Calculated properties

1. gaseous WO2(OH)(OtBu), name: (tert-butoxo)(hydroxo)dioxotungsten: binary-encounter-Bethe (BEB) theory on G0W0 levels//ωB97X-D3(BJ) (remark: not checked against measurements) electron-impact ionisation rate coefficient for Maxwellian electrons at kT = 2 eV 2.6e-16 m³/s, electron-impact ionisation rate coefficient for Maxwellian electrons at kT = 3 eV 2.8e-15 m³/s, electron-impact ionisation rate coefficient for Maxwellian electrons at kT = 5 eV 2.2e-14 m³/s, electron-impact ionisation rate coefficient for Maxwellian electrons at kT = 10 eV 1.3e-13 m³/s
2. GaAlAs2 (space group P-4m2) in which C replaces 3.12% of the As atoms (6.8×10²⁰ cm⁻³), ordered alloy, periodic array of neutral dopants, at the undoped r2SCAN lattice, no spin-orbit coupling: HSE06 on r2SCAN geometries (remark: not checked against measurements) band velocity at EF normalised to the undoped value after correction for band folding by the dopant array 0.98, retained spectral weight (unfolded band, Fermi surface) 96 %, C contribution to the band at the Fermi level 1.5 %, site-projected band weight at the Fermi surface (replaced atom, before doping) 2.4 %
3. trigonal Ni2Al3 in P-3m1, No. 164, Mg diffusion by exchange with a vacancy, starting from Mg on Ni's site and a vacancy of Ni, whose lowest pair has Mg moved to Al's site: RPBE on r2SCAN geometries (remark: not checked against measurements; the host rearranges differently round the pair and the lone vacancy) vacancy–solute binding energy, positive for attraction 0.49 eV
4. clean monoclinic HfO2 (-111) surface, reaction GaMe3 → GaMe2* + Me* (dissociative adsorption), 1.31 nm² cell: HSE06-D3(BJ)//r2SCAN+rVV10 (remark: r2SCAN+rVV10 missed its lab check on barriers; the saddle may be that of another motion) barrier height ΔE‡ referenced to the adsorbed reactant state 0.37 eV, barrier height measured from the separated reactants -1.30 eV, reverse barrier 0.09 eV
5. short-circuited TiN(111)/Pca2_1-ZrO2(001)/TiN(111) heterostructure with each electrode terminated by its Ti plane, 8 cation planes thick, rock-salt TiN strained to fit the film, abrupt single-domain model, polarization counted from cubic fluorite, with 1/2 O removed and 1/2 N added for each outermost cation at its top interface, polarized away from the top interface: r2SCAN+rVV10 (remark: not checked against measurements) out-of-plane strain εzz in the middle of the film (vs. bulk at the same in-plane lattice constants) 0.2 %, mean out-of-plane polar cation–anion off-centring in the bulk material 0.29 angstrom
6. δ-ZnCl2(100), reaction Zn* + 2 Cl* + 2 H(Me2amd)(g) → Zn vacancy + Zn(Me2amd)2(g) + 2 HCl(g) (Me2amd = N,N'-dimethylacetamidinate) at a top Zn atom (originally bonded to 4 Cl), 1.82 nm² cell: r2SCAN+rVV10 (remark: this method missed its lab check on which materials etch) overall reaction energy per atom removed 3.82 eV
7. V_O with NH added, near the amorphous SiO2/amorphous InGaZnO4 interface, 2.2 Å into the amorphous InGaZnO4 from interface 1: HSE06 (remark: one site in one model; a lower structure may be missing; the passivant doesn't stay bonded at the defect; a nearby site is lower; a lower state of another sort isn't counted; includes a wider rearrangement of the stack; an unsure charge correction; not checked against measurements) passivation reaction energy (exothermic negative), chemical potentials from N2 and H2 molecules, Fermi level at midgap of amorphous InGaZnO4 -0.37 eV, passivation energy, NH3 in and H2 out, exothermic < 0, Fermi level at amorphous InGaZnO4 mid-gap 0.74 eV
8. glassy GeSe, reaction Ge-Se + H2O → Ge-OH + H-Se of one molecule with one Ge-Se bond, at one 2.37 Å bond picked as typical, with the attacked Ge bonded to 2 Se and 2 Ge, and the leaving Se to 2 Ge at an angle of 107° to the bond: PBE0-D3(BJ) on r2SCAN+rVV10 geometries (remark: the same calculation in r2SCAN+rVV10 missed its lab check on reaction energies; a learned potential made the glass) energy of reaction from the separated gas molecule and glass, negative when energetically favored 1.03 eV
9. the aqueous conversion of [Ce(C7H3NO4)(H2O)6]⁺ (capped square antiprismatic, doublet, ligand bound by 2 carboxyl O and 1 ring N) to [Ce(C7H3NO4)(H2O)4]⁺ (capped trigonal prismatic, doublet, ligand bound by 2 carboxyl O and 1 ring N), balanced by liquid water; ligand, in any protonation state: dipicolinate: PBE0-D3(BJ)/SMD//B3LYP-D4 with no outer waters (remark: not checked against measurements) Gibbs energy change under standard-state conditions at 25 °C 2.7 kJ/mol
10. hexagonal YMg2Cu9 in P63/mmc, No. 194, r2SCAN structure: GGA-PBEsol mean Fermi velocity vF 5.39 ×10⁵ m/s
11. a-In-Ga-O (cation ratio In:Ga = 1:2), Ga atom (neighbours O at 1.87, 1.88, 1.92, 1.97 and 2.06 Å; nearest metal Ga at 2.87 Å; 2.35 Å from the defect) at interstitial H (charge +1; as a hydroxyl; nearest metals Ga at 2.3 Å, Ga at 2.4 Å, In at 2.8 Å, Ga at 3.0 Å and Ga at 3.0 Å): r²SCAN (remark: such values missed their lab check; a learned potential made the glass) ⁷¹Ga quadrupolar coupling constant C_Q -17.6 MHz, quadrupolar asymmetry parameter ηQ 0.18
12. amorphous 1:2:1 indium-gallium-zinc oxide, Zn atom (bonded to 4 O; 3.44 Å from the defect) (the higher in coupling of 2 such) at interstitial H (charge -1; as H on metal; nearest metals Ga at 1.6 Å, In at 2.1 Å, Zn at 2.9 Å, Zn at 3.4 Å and Zn at 3.4 Å): LAK on r2SCAN geometries (remark: such values missed their lab check; a learned potential made the glass; usually not the lowest form at this charge; includes a lasting rearrangement of the glass) electric quadrupole interaction constant C_Q(⁶⁷Zn) 21.3 MHz
13. gaseous IrO2F2, name: difluorodioxoiridium: binary-encounter-Bethe (BEB) theory on Hartree-Fock orbitals with an ωB97M-V threshold (remark: not checked against measurements; its ionization threshold is unsure) total electron ionization cross section at 12 eV 0.0204 Å²
14. N substituting for O, with H added, near the a-Al2O3/a-InGaZnO4 interface, 6.5 Å into the amorphous InGaZnO4 from interface 1: HSE06 (remark: one site in one model; the passivant doesn't stay bonded at the defect) spin-only total magnetic moment of the supercell, charge state +4 2 μB, highest Hirshfeld atomic spin density, on N, q = +4 0.99 μB
15. isolated Sb adatom on Mo(100): transition-state theory on PBEsol (remark: the same calculation in r2SCAN+rVV10 missed its lab check on barriers; probably depends on the cell's size; the prefactor is assumed, and may be tenfold off) kex per path, adatom ↔ surface atom (T = 25 °C) 4.1e-17 s⁻¹, kex per path, adatom ↔ surface atom (T = 100 °C) 2.7e-11 s⁻¹, kex per path, adatom ↔ surface atom (T = 250 °C) 0.00012 s⁻¹, kex per path, adatom ↔ surface atom (T = 400 °C) 0.56 s⁻¹
16. wurtzite-type ZnO containing Sc at 8.33% of cation sites and charge-balancing cation vacancies at 4.17% of cation sites, stress-free, one quasi-random Zn42Sc4O48 cell, uniform polarization reversal through the layered hexagonal structure: r²SCAN (remark: the same calculation in r2SCAN+rVV10 missed its lab check; real films switch at far lower fields) intrinsic Ec from the steepest slope of the path (forward) 11.1 MV/cm, Ec (intrinsic, max. path slope, backward) 11.1 MV/cm
17. rutile TiO2 with 1 Ti replaced by La and 1 by V in a supercell of 16 formula units, lowest arrangement found, stress-free, space group P1, the ideal rutile cell's axes a ≤ b: GGA-PBEsol (remark: not checked against measurements; the rutile cell is partly reconstructed; the rutile cell can't hold a distortion that may lower it; the cell is polar, so this may be a frozen ferroelectric's response; undoped rutile TiO2 comes out much too soft; includes local shifts around the defects) point-charge polarization with formal ionic charges 6.0 μC/cm²
18. the aqueous cleavage of the Ge-O bond of Ge(OH)3-OSiH3 (a cluster model of SiGe's oxide) by HF2⁻, 1 further explicit water, etchant at 1 mol/L, associative path: r2SCAN-D4/SMD//B3LYP-D4 (remark: this method missed its lab check; the change with temperature is unreliable; with so few waters the barrier may be far off) log10 of the Eyring rate constant per bond (s⁻¹) at 80 °C and 1 M etchant 9.7
19. adsorbed HF on Co/Si-terminated CoSi2(110): detailed balance with unit sticking on rev-vdW-DF2 (remark: this method missed its lab check on binding energies) log₁₀ of the desorption rate coefficient in s⁻¹ at 200 °C 11.7, log₁₀ of the desorption rate coefficient in s⁻¹ at 300 °C 12.0, log₁₀ of the desorption rate coefficient in s⁻¹ at 400 °C 12.2
20. Si(100)-(2×1):Br with one Br per dimer Si atom, one impact of a neutral 50 eV Ar atom, incident along the normal, aimed at a point 0.1 Å from the highest Si atom, on a line that passes 0.77 Å from Br 2.1 Å above the top and 0.10 Å from Si at the top, slab at 0 K, depths below the host's highest atom, negative above it: r2SCAN molecular dynamics (remark: one trajectory, not a mean) kinetic energy of the impinging particle at a simulation time of 0.8 fs 50.01 eV, kinetic energy of the impinging particle at a simulation time of 5 fs 49.97 eV, kinetic energy of the impinging particle at a simulation time of 9.2 fs 49.28 eV, kinetic energy of the impinging particle at a simulation time of 13.5 fs 44.69 eV, kinetic energy of the impinging particle at a simulation time of 18.2 fs 26.52 eV, kinetic energy of the impinging particle at a simulation time of 20.7 fs 17.00 eV
21. Co(0001) clean surface, reaction TaCl5 → TaCl4* + Cl* (dissociative adsorption), 0.84 nm² cell: r2SCAN+rVV10 ZPE correction to the activation barrier, relative to the adsorbed state -0.01 eV, ZPE contribution to the saddle-point energy relative to the separated reactants 0.00 eV, ZPE correction to the adsorption energy of the unreacted adsorbed state 0.01 eV, ΔE_ZPE of the product state, referenced to the separated reactants 0.01 eV
22. substitutional Pd at the Ir site 2.3 Å below the Al/Ir-terminated IrAl(110) surface: RPBE on rescaled rev-vdW-DF2 geometries (remark: the same calculation in rev-vdW-DF2 missed its lab check on pure metals) substitution energy of Pd for Ir relative to bulk Pd and bulk Ir 0.06 eV, segregation energy relative to the equivalent site 4.4 Å below the surface (negative if this site is favored) -0.34 eV
23. SiO2(101) (α-cristobalite, 4.9 single silanols/nm²), reaction O-Zr(C5H5)(NMe2)2* + H2O2 → O-Zr(C5H5)(NMe2)(OOH)* + HNMe2 (co-reactant's ligand exchange; following O-H* + ZrCp(NMe2)3 → O-Zr(C5H5)(NMe2)2* + HNMe2; the grafted Zr is bonded to one O of the surface), 1.63 nm² cell: transition-state theory on HSE06-D3(BJ)//r2SCAN+rVV10 with a ωB97M-V cluster correction (remark: r2SCAN+rVV10 missed its lab check on barriers; a barrierless path may exist; a lower path may exist) log10 of the barrier-crossing rate in s⁻¹ per vacant site from the gas phase at 100 °C and 1 Torr 4.7, log10 of the barrier-crossing rate in s⁻¹ per vacant site from the gas phase at 200 °C and 1 Torr 3.8, log10 of the barrier-crossing rate in s⁻¹ per vacant site from the gas phase at 300 °C and 1 Torr 3.3, log10 of the barrier-crossing rate in s⁻¹ per vacant site from the gas phase at 400 °C and 1 Torr 2.9
24. non-crystalline Ga2O3, Ga atom (neighbours O at 1.87, 1.88 and 1.90 Å; nearest metal Ga at 2.99 Å; 3.79 Å from the defect) with the most spin in its sphere at an O vacancy holding one H (charge 0; as H on metal; the missing O was bonded to 3 Ga; nearest metals Ga at 2.0 Å, Ga at 2.1 Å, Ga at 2.1 Å, Ga at 3.0 Å and Ga at 3.2 Å): HSE06 on r2SCAN geometries (remark: a learned potential made the glass; this form is never the stable one in HSE06) integrated s spin density within the atom's PAW sphere 0.182 electrons, p-projected spin density integrated over the atomic PAW sphere 0.128 electrons, on-site d spin population (PAW sphere) 0.006 electrons
25. aqueous reaction C2H12O4Si4 (SMILES C[Si]1(C)O[SiH2]O[SiH2]O[SiH2]O1) + HF → SiF(CH3)2(OSiH2OSiH2OSiH2OH), undissociated molecules at 1 mol/L in pure water, no explicit solvent: PBE0-D3(BJ)/SMD//B3LYP-D4 (remark: checked against only a few measurements; the continuum hydrates HF too weakly) Gibbs free energy of reaction at 25 °C -6.8 kJ/mol
26. polar orthorhombic (Pca21) Hf0.5Zr0.5O2 with Ba on 3.12% of the cation sites and compensating vacancies on 1.56% of the O sites, (001) film at -1% biaxial strain, one quasi-random Zr16Hf15BaO63 cell, uniform polarization reversal with the polar and spacer layers swapping roles: HSE06 on r2SCAN+rVV10 geometries (remark: not checked against measurements) switching barrier Eb 67.3 meV per formula unit
27. bare Ir(111), ordered monolayer of the carboxylic acid C8H8O2 (R-COOH → RCOO* + ½ H2, R = benzyl), 3.93 molecules per nm², 2 per cell: r2SCAN+rVV10 on rev-vdW-DF2 geometries (remark: not checked against measurements) bare-substrate work function 5.64 eV
28. intermediate complex in the ligand exchange RhCl(CO)2 + BBr3 → RhBr(CO)2 + BBr2Cl in the gas phase, singlet, with both the old and the new bonds: r2SCAN-D4//ωB97X-D3(BJ) (remark: not checked against measurements) ΔH_298 with respect to the isolated reactants -109.9 kJ/mol
29. a shorted capacitor of polar (Pca21) Hf0.5Zr0.5O2 (111) between Ru(0001) electrodes, 6 cation planes thick, ordered alloy, hcp Ru strained to fit the film, abrupt single-domain model, polarization counted from cubic fluorite, with Mg in place of all the outermost cations and 1 O removed for each outermost cation at its top interface, polarized toward the top interface, at the interface that the polarization points away from: r2SCAN+rVV10 (remark: not checked against measurements) surface density of contacts between the film's Hf and the electrode's Ru 15.5 per nm², shortest distance from a film hafnium atom to an electrode ruthenium atom 3.00 angstrom, average Hf(film)–Ru(electrode) bond length 3.43 angstrom
30. solid Ti(C15H39N4Si3)(NHtBu) (C15H39N4Si3 has SMILES C[Si](C)(C)[N-]CCN(CC[N-][Si](C)(C)C)CC[N-][Si](C)(C)C), molecular crystal, space group Cc, 2 formula units per primitive cell, hypothetical packing copied from the Zr analogue, an ordered model of a disordered crystal: rev-vdW-DF2 (remark: this method missed its lab check on differences between like compounds; melting and decomposition are ignored; this method overstates metal-organics' vapor pressures, on average over tenfold; this functional's sublimation energies depend on the pseudopotentials) log10 vapour pressure (Pa) at 25 °C -6.5, log10 vapour pressure (Pa) at 150 °C 0.5, log10 vapour pressure (Pa) at 200 °C 2.2, log10 vapour pressure (Pa) at 250 °C 3.7, sublimation point at 1 Torr 469 K
31. a-In-Zn-O (cation ratio In:Zn = 2:1), O atom (neighbours Zn at 1.92 Å (which has 4 O), Zn at 2.02 Å (5 O), In at 2.15 Å (5 O), In at 2.23 Å (6 O)), defect-free, quenched sample 7, 1 eV broadening, energy scale calibrated to ZnO's measured peak: r2SCAN with a full core hole (remark: not checked against measurements; a learned potential made the glass) absolute height of the 1st of 5 peaks in the oxygen K-edge absorption spectrum 0.91 Mb, cross section at the 2nd of 5 maxima in the O K-edge NEXAFS 0.79 Mb, O K-edge absorption cross section at the 3rd of 5 peaks 0.83 Mb, maximum cross-section of the 4th of 5 peaks in the O K-edge absorption spectrum 0.79 Mb, maximum cross-section of the 5th of 5 peaks in the O K-edge absorption spectrum 0.36 Mb
32. WOCl4 adsorbate on the clean (111) surface of rhodium, coverage 1.01 per nm², intact: rev-vdW-DF2 (remark: partly dissociated, with a bond stretched by over 18%; at best metastable, as a reacted form is lower in r2SCAN+rVV10) shortest bond from adsorbate W to surface Rh 2.47 angstrom